First-principles data

Task: estimate the DFT-r2SCAN result for ZrGe2Si (space group Cmcm).
Answer: shear modulus G 79 GPa and Young's modulus 192 GPa

Task: estimate the DFT-r2SCAN result for SrNiO3 (space group Pnma).
Answer: shear modulus G 51 GPa and Young's modulus 130 GPa